First-principles data

formula  symmetry  system  functional  ΔE_sub [eV]
Zr6RhSn  Pm-3  Cu substituting for Rh, 1 in 4  PET-OMat-S (machine-learned potential)  1.21